crystal; symmetry; functional; remark; magnetization M [μB/atom]
Sr₂₃ZnZr₄O₃₂; Cm; PBE0; -; 0.00
Co₂NiGe₃; Cmmm; r2SCAN; the magnetic order is undecided; 0.00
hexagonal KLaF₄; P6̄; PBEsol; -; 0.00
ZnIn2Se4; Fd-3m; r2SCAN; -; 0.00
BaAg₂SiTe₄; I4̄2m; HSEsol; -; 0.00
BaLaPt4; F-43m; r2SCAN; -; 0.00
Zr₇WNi₈As₈; Pm; r2SCAN; -; 0.00
Ni₉Al₂O₁₂; C2/m; r2SCAN+U; -; 0.00
zinc-blende MnSe; -; r2SCAN+rVV10; -; 0.00
Ta₄Mo₉Sb₄; C2/m; r2SCAN; -; 0.00
GaAl₅Sb₆; P31m; r2SCAN+rVV10; -; 0.00
BaSi₄O₉; Ama2; r2SCAN; -; 0.00
BeTe; Pnma; HSE06+D3; -; 0.00
SrLaN₃; C2/m; r2SCAN; -; 0.07
ordered HfGe₀.₅Si₀.₅O₄; I4̄; r2SCAN; -; 0.00
RbZn7Sc15HfO32; Cm; r2SCANh; -; 0.00